V_O defect in amorphous In-W oxide, In/W = 5/1 / r2SCAN (remark: a learned potential made the glass; probably too shallow; leaves out levels buried in the valence band) / standard deviation over sites of the occupied Kohn-Sham defect level, charge 0: 0.32 eV
interstitial H in amorphous In-W-Zn-O with an In:W:Zn atomic ratio of 3:1:2 / HISS (remark: a learned potential made the glass; not checked against measurements; leaves out levels buried in the valence band) / σ(ε_KS) of the filled defect level over sites, charge -1, OH group with two trapped electrons nearby: 0.41 eV
V_OH defect (one H inside an O vacancy) in a-In-Sn-Zn-O with In:Sn:Zn = 4:1:1 / HSE06 (relaxed in HSE06) (remark: a learned potential made the glass; not checked against measurements; leaves out levels buried in the valence band; some of its traps are shallow in r2SCAN, and may ionise in a larger cell) / standard deviation over sites of the occupied Kohn-Sham defect level, charge -1: 0.46 eV
single H substituting for one O in amorphous In–Sn oxide of composition In:Sn = 9:1 / HSE06 (remark: a learned potential made the glass; not checked against measurements; leaves out levels buried in the valence band; some of its traps are shallow in r2SCAN, and may ionise in a larger cell) / standard deviation over sites of the occupied Kohn-Sham defect level, charge -1: 0.28 eV